Computed values

* Ag2TeS in Cmc21, orthorhombic: PET-OMAD-S (machine-learned potential) (remark: without LO-TO splitting) highest Γ-point phonon frequency 269 cm⁻¹